Computed values

## amorphous In-Ga-Zn-O (In:Ga:Zn = 4:2:3), O atom (bonded to 3 In and 1 Zn; 3.78 Å from the defect) at interstitial H (charge +1; as a hydroxyl; nearest metals Zn at 2.5 Å, In at 2.6 Å, In at 2.9 Å, In at 3.1 Å and Ga at 3.2 Å)
r²SCAN results
remark: such values missed their lab check; a learned potential made the glass
¹⁷O quadrupole coupling C_Q (eQV_zz/h): 2.55 MHz
η (EFG): 0.46

## amorphous In-Zn mixed oxide with a molar In-to-Zn ratio of 1:1, O atom (bonded to 3 In at 2.04 to 2.12 Å), undefected host, quenched structure no. 1
r²SCAN results
remark: such values missed their lab check; a learned potential made the glass
¹⁷O quadrupole coupling C_Q (eQV_zz/h): 4.18 MHz
η (EFG): 0.41

## amorphous InGaZnO4, O atom (bonded to 1 In, 1 Ga and 2 Zn; 3.13 Å from the defect) at an O vacancy holding two H (charge +2; as one H on metal and a hydroxyl; the missing O was bonded to 1 In, 1 Ga and 1 Zn; nearest metals Ga at 1.8 Å, In at 2.4 Å, Zn at 2.5 Å, Zn at 3.0 Å and Ga at 3.6 Å)
r²SCAN results
remark: such values missed their lab check; a learned potential made the glass
¹⁷O quadrupole coupling C_Q (eQV_zz/h): 3.68 MHz
η (EFG): 0.24

## amorphous In-Ga-Zn-O (In:Ga:Zn = 3:1:2), O atom (bonded to 2 In and 1 Zn; to 2 In and 2 Zn without the defect; 1.65 Å from the defect) at an O vacancy holding two H (charge +2; as one H on metal and a hydroxyl; the missing O was bonded to 2 In and 1 Ga; nearest metals In at 2.1 Å, In at 2.4 Å, Ga at 2.4 Å, Ga at 3.2 Å and Zn at 3.5 Å)
LAK on r2SCAN geometries results
remark: such values missed their lab check; a learned potential made the glass; the sign means little, as η is near 1
¹⁷O quadrupole coupling C_Q (eQV_zz/h): 3.78 MHz

## amorphous In-Ga-Zn-O (In:Ga:Zn = 1:1:4), O atom (bonded to 1 In and 2 Zn; to 1 In and 3 Zn without the defect; 3.76 Å from the defect) at interstitial H (charge +1; as a hydroxyl; nearest metals Zn at 2.5 Å, In at 2.6 Å, Ga at 2.7 Å, In at 2.8 Å and Zn at 2.9 Å)
HSE06 on r2SCAN geometries results
remark: such values missed their lab check; a learned potential made the glass
¹⁷O quadrupole coupling C_Q (eQV_zz/h): 5.65 MHz

## amorphous In-Ga-Zn oxide (In:Ga:Zn = 4:1:1), O atom (bonded to 2 Ga and 1 Zn; 2.53 Å from the defect) at an O vacancy holding one H (charge +1; as H on metal; the missing O was bonded to 3 In and 1 Ga; nearest metals In at 2.1 Å, Ga at 2.2 Å, In at 2.3 Å, In at 2.7 Å and Zn at 3.0 Å)
LAK on r2SCAN geometries results
remark: such values missed their lab check; a learned potential made the glass
¹⁷O quadrupole coupling C_Q (eQV_zz/h): 4.49 MHz

## amorphous In-Ga mixed oxide with a molar In-to-Ga ratio of 3:1, O atom (bonded to 3 In at 2.04 to 2.11 Å), undefected host, quenched structure no. 3
HSE06 on r2SCAN geometries results
remark: such values missed their lab check; a learned potential made the glass
¹⁷O quadrupole coupling C_Q (eQV_zz/h): 5.99 MHz

## amorphous In-Ga-Zn-O (In:Ga:Zn = 2:1:2), O atom (bonded to 1 In, 1 Ga and 1 Zn; 3.68 Å from the defect) at an O vacancy (charge +2; the missing O was bonded to 2 In, 1 Ga and 1 Zn; nearest metals Zn at 2.0 Å, Ga at 2.4 Å, In at 2.4 Å, In at 2.4 Å and Zn at 3.2 Å)
r²SCAN results
remark: such values missed their lab check; a learned potential made the glass; includes a lasting rearrangement of the glass
¹⁷O quadrupole coupling C_Q (eQV_zz/h): 2.80 MHz
η (EFG): 0.87

## amorphous In-Ga-Zn oxide (In:Ga:Zn = 1:1:2), O atom (bonded to 1 In and 2 Zn; 2.59 Å from the defect) at interstitial H (charge -1; as H on metal; nearest metals Zn at 1.7 Å, Zn at 1.9 Å, In at 2.2 Å, Zn at 2.7 Å and Ga at 3.5 Å)
LAK on r2SCAN geometries results
remark: such values missed their lab check; a learned potential made the glass; usually not the lowest form at this charge; the sign means little, as η is near 1
¹⁷O quadrupole coupling C_Q (eQV_zz/h): 3.75 MHz

## amorphous In-Ga-Zn-O (In:Ga:Zn = 1:3:2), O atom (bonded to 1 In and 2 Ga; 3.53 Å from the defect) at an O vacancy holding two H (charge 0; as two H on metals; the missing O was bonded to 1 Ga and 3 Zn; nearest metals Ga at 1.8 Å, Zn at 2.0 Å, Zn at 2.2 Å, Zn at 2.2 Å and Ga at 3.0 Å)
HSE06 on r2SCAN geometries results
remark: such values missed their lab check; a learned potential made the glass
¹⁷O quadrupole coupling C_Q (eQV_zz/h): 5.71 MHz